In on Al's site near the interface of Al2O3 on As-terminated In0.5Ga0.5As(001), in amorphous Al2O3, 5.1 Å from interface 1, where the upper (001) face of In0.5Ga0.5As, terminated by As, meets Al2O3, with 5 bonds to O
functional: HSE
remark: one site in one model
net spin moment, q = -1: 1 μ_B
In–O bond length, the shortest bond of the In atom, in charge state -1: 2.057 Å
q_IAO(In), charge state -1: 0.97 e
largest atomic Hirshfeld spin population, on In, charge state -1: 0.40 μ_B

an N dangling bond (backed by two Si) with O in place of the N near the interface of Si3N4 on the polar faces of Al0.25Ga0.75N, 1.8 Å into the amorphous Si3N4 from interface 2, the N face, (000-1), of Al0.25Ga0.75N against Si3N4
functional: HSE
remark: one site in one model
net spin moment, q = -1: 1 μ_B
O–Si bond length, the shortest bond of the O atom, in charge state -1: 1.542 Å
q_IAO(O), charge state -1: -0.96 e
largest atomic Hirshfeld spin population, on Si, charge state -1: 0.46 μ_B

•N≡Ga3 dangling bond with an added F, near the interface of SiO2 on polar-face Al0.25Ga0.75N, d = 1.1 Å into Al0.25Ga0.75N, interface 2: N-polar Al0.25Ga0.75N(000-1)/SiO2
functional: HSE
remark: one site in one model; the passivant doesn't stay bonded at the defect; the defect moves or rebonds away from this site
net spin moment, q = -2: 0.00 μ_B
F–Ga bond length, the shortest bond of the F atom, in charge state -2: 1.898 Å
q_IAO(F), charge state -2: -0.50 e

fluorine–oxygen-vacancy complex in the vicinity of the Si(001)–Si4O5N2 interface, 0.6 Å on the silicon side of interface no. 2
functional: HSE
remark: one site in one model
net spin moment, q = +1: 0.00 μ_B
F–Si bond length, the shortest bond of the F atom, in charge state +1: 1.598 Å
q_IAO(F), charge state +1: -0.53 e